Formula  Space group  Case  Theory  Remark  Average electron effective mass [m_0]  experiment
Bi2SbGaS6  R3m  3 GPa  r2SCAN+D4  -  0.26  -
C14H8Se2  Pbca  1 GPa  N12  -  2.45  -
alpha-Bi2SeO5  Aem2  -  r2SCAN+rVV10  doubtful  0.74  -
CTe2  P42/mnm  -  HSE12s  -  0.59  -
ordered Cs0.5Rb0.5HCl2  I422  -  BEEF-vdW  -  0.46  -
ordered In0.5Al0.5Se  I-42d  2 GPa  r2SCAN  -  0.32  -
HgInTeI  P3m1  -  HSE06+D3  -  0.15  -
CaBi2ZrO6  R3  -  r2SCAN  -  0.93  -
Na2ScInCl6  R3  ε = +2.25% along [1-100], all other strain components zero  r2SCAN  doubtful  5.31  -
C6H6BrN  P21/m  at 1.5 GPa  r2SCAN+D3(BJ)  doubtful: two programs disagree under rVV10  3.12  -
β-Zn2V2O7  C2/m  -  PBEsol  doubtful: it relaxed to a cell whose proportions differ from the given one's by over 8%  1.33  -
Pb3O4  Pbam  +1% [100] uniaxial strain  r2SCAN+rVV10  -  0.53  -
wurtz-kesterite Li2ZnSnS4  -  -  PBEsol  -  0.36  -
Ba3MgTa2O9  P-3m1  9 GPa  AM05  -  0.64  -
Ba3Sc4O9  R-3  -  r2SCAN  doubtful  2.08  -
Li2MgI4  Cmmm  -  r2SCAN  -  0.45  -
SrPb2As2  P-3m1  -  r2SCAN  -  0.29  -
Ga5AlP2Sb4  C2  (001) plane strained biaxially by -0.8%  r2SCAN  -  0.09  -
AsFBr2  Cm  on the lattice of AsFCl2  mTASK  doubtful  0.98  -
CS2  P42/mnm  -  LDA  -  0.82  -
CsCdCoH6  P312  at 9 GPa  LDA  -  0.90  -
wurtz-stannite Cu2ZnSiS4  -  +4.5% [010] uniaxial strain  PBEsol  -  0.20  -
Na4HgP2  R-3m  +1.5% [0001] uniaxial strain  PBEsol+D3(BJ)  -  0.21  -
BP  P63/mmc  +1.5% (0001) biaxial strain, out-of-plane dimension fixed  HLE17  doubtful  0.35  unstrained BP (zincblende, F-43m): electron mass = 0.67 m_e (300 K)
Pb5HgO6  C2/m  -  r2SCAN  -  0.25  -
K2SrTa2O7  I4/mmm  ε = -3% along [110], all other strain components zero  PBEsol  -  0.42  -
P  R-3m  4 GPa  r2SCAN+D3(BJ)  -  0.26  P (black phosphorus, Cmce) at ambient pressure: electron mass = 0.33 m_e (single crystal, cyclotron mass, field perpendicular to ac plane, 10.4 meV, cyclotron resonance)
ordered In0.875Al0.125N  Amm2  -  r2SCAN  doubtful: the gap is so narrow that the bands may be inverted  0.04  -
Sc2CuAgO4  C2/m  4.5 GPa  WC  -  0.64  -
SrAu2Se2  C2/c  -  mTASK  -  0.38  -
PbVS3  Cmc21  -  OFR2  doubtful: the gap is so narrow that the bands may be inverted  0.63  -
Ge2Te5  C2/m  -  HLE17  -  0.09  -